M-type gadolinium tantalate (No. 15) was studied in r2SCAN meta-GGA, where its pressure shift rate of the highest-frequency vibrational mode equals 2.8 cm-1/GPa, its Gruneisen parameter of the highest phonon mode equals 0.54, its min. Grüneisen γ (modes ≥ 50 cm-1) equals 0.2 and its K equals 156 GPa.
Within r2SCAN meta-GGA, Ge3Y5 (No. 193) (calculated at 300 K) is found to have a phonon frequency below which 50% of the heat is carried of 65 cm^-1 and a phonon frequency below which 90% of the heat is carried of 141 cm^-1.